Computed values

Crystal, Case, Functional, Remark, Result
MoOBr₄ surface species on a Mo₃Si(110) slab with silicon termination, -, rev-vdW-DF2, -, d_max(Mo-Br) within the adsorbate 2.76 Å; d(Mo–O) in the adsorbate 2.12 Å
Ir(111)-(2×2) with 0.25 ML of O in fcc sites, "N atom (bonded to 2 C and Ti, and to Ir of the surface; one of 2 alike) of intact adsorbed Ti(NMe2)4, coverage 0.98 per nm²", RPBE ΔSCF on r2SCAN+rVV10 geometries, "its lab check passed, but had no case like this; partly dissociated, with a bond stretched by over 18%", "N 1s binding energy (referenced to the Fermi level, calibrated to one measured line) 397.78 eV"
amorphous indium gallium zinc oxide with an atomic ratio of In:Ga:Zn = 5:1:3, "In atom (bonded to 6 O; 3.59 Å from the defect) at an O vacancy holding one H (charge -1; as H on metal; the missing O was bonded to 1 Ga and 2 Zn; nearest metals In at 1.6 Å, In at 1.8 Å, Zn at 1.9 Å, Zn at 3.5 Å and In at 3.6 Å)", r2SCAN, "such values missed their lab check, which had only other elements; a learned potential made the glass; it may ionize in a larger cell; metals trap two of the electrons, and in HSE06 such forms are almost never as stable as charge +1", indium-115 quadrupolar coupling C_Q -225 MHz; asymmetry parameter of the nuclear quadrupole interaction 0.57
organosilicate glass (SiCOH) with CH3/Si = 1/3 (Si₃₀C₁₀O₅₅H₃₀ model), "reaction Si-O + H2O → Si-OH + H-O of one molecule with one Si-O bond, at the bond with the lowest transition state found", rev-vdW-DF2 on r2SCAN+rVV10 geometries, "barely checked against measurements; the glass is a bond-switching model; probably about 0.2 eV too low, to judge by coupled cluster on molecules", energy barrier relative to the most stable pre-reaction complex at the bond 0.94 eV